Computed values

Sn2GeS6 (No. 148) / r2SCAN+rVV10 / a-axis lattice constant 6.201 Å / length of lattice vector c 17.76 Å / ρ 4.231 g cm⁻³ / nearest-neighbor distance averaged over all atoms 2.459 Å / min. Ge–1NN distance 2.430 Å / longest center-to-vertex distance in the Ge coordination polyhedron 2.430 Å